Computed values

At the r²SCAN with semicore states level, the 96 O atoms in low-density a-InGaZnO4 model with ρ = 5.53 g·cm⁻³ (defect-free quenched configuration #8) (remark: such values missed their lab check; a learned potential made the glass) shows a mean absolute C_Q(¹⁷O) (all sites) of 3.99 MHz, a ¹⁷O QCC C_Q (mean magnitude over the 57 oxygen atoms coordinated to 3 metal centers) of 4.94 MHz and a ¹⁷O QCC C_Q (mean magnitude over the 39 oxygen atoms coordinated to 4 metal centers) of 2.60 MHz. According to HSE06 on r²SCAN geometries, the 96 O atoms in non-crystalline In–Ga–Zn oxide with [In]:[Ga]:[Zn] = 4:2:3 (defect-free quenched configuration #6) (remark: such values missed their lab check; a learned potential made the glass) has a mean absolute C_Q(¹⁷O) (all sites) of 3.66 MHz, a ¹⁷O QCC C_Q (mean magnitude over the 46 oxygen atoms coordinated to 3 metal centers) of 4.92 MHz and a ¹⁷O QCC C_Q (mean magnitude over the 49 oxygen atoms coordinated to 4 metal centers) of 2.51 MHz.